Computed values

At the r²SCAN level, Bi-site Ag (Ag_Bi) in Ti6NbBi (Amm2) (1 in 4) shows a substitution energy of 1.01 eV. According to MS0, Bi substituting for Ti (site 3 of 3) in Ti3SiO8 (Pm) (1 in 6) (remark: doubtful: it includes the strain energy of another functional's geometry) has a substitution energy of 8.38 eV. According to HSE, Ga substituting for Ge in Zr4Ni7Ge6 (Im-3m) (1 in 12) (remark: doubtful: it includes the strain energy of another functional's geometry) has a substitution energy of 0.20 eV. At the r²SCAN level, Cu-site Zn (Zn_Cu) in 2H-CuAlO2 (P63/mmc) (1 in 8) shows a substitution energy of 0.81 eV. According to r2SCAN+rVV10, Sn-site Au (Au_Sn) in Sn2ZrF8 (C2/m) (1 in 6) (remark: doubtful: it includes the strain energy of another functional's geometry) has a substitution energy of 4.94 eV. According to optB86b-vdW, Cs-site Ba (Ba_Cs) in CsZn4P3 (P4/mmm) (1 in 4) (remark: doubtful: it includes the strain energy of another functional's geometry) has a substitution energy of -0.78 eV. At the MS-B86bl level, In-site Pb (Pb_In) in PdNiIn4 (Fmmm) (1 in 16) (remark: doubtful: it includes the strain energy of another functional's geometry) shows a substitution energy of 0.47 eV. According to r²SCAN, Mo-site Ti (Ti_Mo) in MoP2 (Cmc21) (1 in 12) has a substitution energy of -0.60 eV. According to OFR2, Au-site Ag (Ag_Au) (site 2 of 2) in Sc5ZrAu4 (P4/mmm) (1 in 16) (remark: doubtful: it includes the strain energy of another functional's geometry) has a substitution energy of 1.03 eV. At the rSCAN level, As substituting for Te (next to 3 Cd and 1 Hg) in MgCdHg3Te5 (Cm) (1 in 15) (remark: doubtful: it includes the strain energy of another functional's geometry) shows a substitution energy of 1.32 eV. At the r²SCAN level, Zn-site Cu (Cu_Zn) (6-fold site) in ordered inverse spinel Zn2TiO4 (1 in 8) shows a substitution energy of 1.97 eV. At the r²SCAN level, Cu-site Pd (Pd_Cu) in Sr2CuO3 (Immm) (1 in 5) shows a substitution energy of -0.02 eV. At the TM level, B-site Al (Al_B) in HfV2B6 (P-31m) (1 in 18) (remark: doubtful: it includes the strain energy of another functional's geometry) shows a substitution energy of 4.16 eV. At the HSE level, Ti-site Se (Se_Ti) in ramsdellite-type TiO2 (1 in 8) shows a substitution energy of 8.39 eV. At the GGA-PBEsol level, Hg-site Nb (Nb_Hg) in stannite Cu2HgGeS4 (1 in 5) shows a substitution energy of 0.12 eV. According to r²SCAN, Cs-site K (K_Cs) in CsCl2 (I4/mmm) (1 in 10) has a substitution energy of 0.19 eV. According to PET-MAD-S 1.6 (machine-learned potential), Ge-site Zn (Zn_Ge) in L12 Ni3Ge (Pm-3m) (1 in 8) has a substitution energy of 0.37 eV. According to BLYP, W-site Ir (Ir_W) in C40 WSi2 (1 in 9) (remark: doubtful: it includes the strain energy of another functional's geometry) has a substitution energy of 1.01 eV. According to SevenNet-l3i5 (machine-learned potential), Si-site Ge (Ge_Si) in BaRh4Si4 (I4/m) (1 in 12) has a substitution energy of 0.69 eV. At the r2SCAN+rVV10 level, Na-site Pb (Pb_Na) in Fr2NaAlCl6 (Fm-3m) (1 in 4) shows a substitution energy of 4.31 eV. According to r²SCAN, Ge substituting for Si (site 3 of 3) in Ca2PtPd3Si4 (C222) (1 in 12) has a substitution energy of 0.24 eV. At the BLYP level, Zn-site Ga (Ga_Zn) in Mg2ZnS2Se (Cmc21) (1 in 8) (remark: doubtful: it includes the strain energy of another functional's geometry) shows a substitution energy of 1.42 eV. According to r2SCAN+rVV10, Cu-site Zn (Zn_Cu) in orthorhombic CuGeO3 (1 in 6) (remark: not the ground state; doubtful) has a substitution energy of -1.70 eV. According to PET-OMat-S (machine-learned potential), Ge-site Al (Al_Ge) in Sc4Rh7Ge6 (Im-3m) (1 in 12) has a substitution energy of 0.07 eV.